* Mg4IrPtSi2 in P-6m2, (11-20) surface, 10.5 Å film: PET-OMat-S (machine-learned potential) γ_surf 1.16 J m⁻²
* Ni4MnGe(100) in C2/m, 3.7 Å film: DFT-r2SCAN γ_surf 2.22 J m⁻²
* MgSnN2 in Pna21, (100) surface, 11.8 Å film: DFT-r2SCAN γ_surf 1.78 J m⁻²
* Cu2CdGeS3Te in Cm, (010) surface, 15.8 Å film: DFT-r2SCAN γ_surf 0.49 J m⁻²
* NiFe2Mn(11-20) in P3m1, 7.3 Å film: DFT-r2SCAN γ_surf 1.77 J m⁻²
* Mo2C(001) in Pnnm, 10.5 Å film: DFT-PBEsol γ_surf 3.49 J m⁻²
* KP(100) in P2_12_12_1, 12.0 Å film: PBEsol+D3(BJ) (remark: doubtful: it includes the strain energy of another functional's geometry) γ_surf 0.67 J m⁻²
* CrCs4Te4(110) in I-42m, 10.6 Å film: BEEF-vdW (remark: doubtful: it includes the strain energy of another functional's geometry) γ_surf 0.24 J m⁻²
* VPd in P4/nmm, (001) surface, 11.9 Å film: DFT-r2SCAN γ_surf 1.75 J m⁻²
* Y3Se2(10-11) in R-3c, 14.2 Å film: DFT-PBEsol γ_surf 0.93 J m⁻²
* Al5Ga4Zn(110) in P2/m, 6.1 Å film: DFT-PBEsol γ_surf 0.82 J m⁻²
* CsI4 in P21/c, (001) surface, 10.2 Å film: DFT-r2SCAN γ_surf 0.08 J m⁻²
* In5As2Sb3 in Cm, (010) surface, 9.0 Å film: DFT-PBEsol γ_surf 0.44 J m⁻²
* Pb2Sn2SSe3 in P4mm, (110) surface, 11.9 Å film: DFT-PBEsol γ_surf 0.21 J m⁻²
* ZnY6Se5(010) in C2/m, 12.1 Å film: DFT-r2SCAN γ_surf 0.92 J m⁻²
* SnCa2Te3(11-20) in P-3m1, 13.4 Å film: PET-OMat-S (machine-learned potential) γ_surf 0.43 J m⁻²
* Pd6Ca2Sb(100) in C2/m, 14.2 Å film: DFT-PBEsol γ_surf 1.25 J m⁻²
* Ga3NAsSb in Cm, (010) surface, 5.7 Å film: DFT-HSE06 (remark: doubtful: it includes the strain energy of another functional's geometry) γ_surf 0.50 J m⁻²
* CdSiSb2(110) in I-42d, 6.7 Å film: DFT-HSE06 γ_surf 0.50 J m⁻²
* SnAlMn4C2(11-20) in P-6m2, 4.4 Å film: SevenNet-0 (machine-learned potential) (remark: not the ground state) γ_surf 1.66 J m⁻²
* Ta2Pt in I4/mcm, (100) surface, 12.7 Å film: PET-MAD-S 1.6 (machine-learned potential) γ_surf 2.75 J m⁻²
* ordered MgS0.2Te0.8(100) in I-4m2, 6.7 Å film: PET-MAD-S 1.6+D3(BJ) (machine-learned potential) (remark: doubtful: the cells may differ in a second way, such as a distortion that only some of them made, so their differences needn't come from the stated change) γ_surf 0.54 J m⁻²
* CsBiSTe in R3m, (11-20) surface, 13.0 Å film: DFT (LDA) (remark: doubtful: it includes the strain energy of another functional's geometry) γ_surf 0.38 J m⁻²
* Rb2K2OBr2 in I4/mmm, (001) surface, 8.6 Å film: MACE-MPA-0 (machine-learned potential) γ_surf 0.11 J m⁻²
* Ti6PtTe2 in P-62m, (10-10) surface, 12.5 Å film: HISS (remark: doubtful: it includes the strain energy of another functional's geometry) γ_surf 1.52 J m⁻²
* Ir3Ru(111) in Pm-3m, 11.0 Å film: TM (remark: doubtful: it includes the strain energy of another functional's geometry) γ_surf 3.06 J m⁻²
* Pt2Nb(110) in I4/mmm, 7.2 Å film: DFT-HSE06 (remark: doubtful: it includes the strain energy of another functional's geometry) γ_surf 1.88 J m⁻²
* LaLi2NaP2(11-20) in P-3m1, 10.7 Å film: BLYP+D3 (remark: doubtful: it includes the strain energy of another functional's geometry) γ_surf 1.24 J m⁻²
* AgW6(10-11) in R-3, 7.8 Å film: PET-OMAD-S (machine-learned potential) γ_surf 3.29 J m⁻²
* SrTaF7 in P21/m, (010) surface, 14.4 Å film: DFT-HSE06 γ_surf 0.22 J m⁻²
* δ-Ni2Al3(11-20) in P-3m1, 6.0 Å film: DFT (LDA) (remark: doubtful: it includes the strain energy of another functional's geometry) γ_surf 1.95 J m⁻²
* BiCa2S(11-20) in R-3m, 8.0 Å film: DFT (LDA) (remark: doubtful: it includes the strain energy of another functional's geometry) γ_surf 0.82 J m⁻²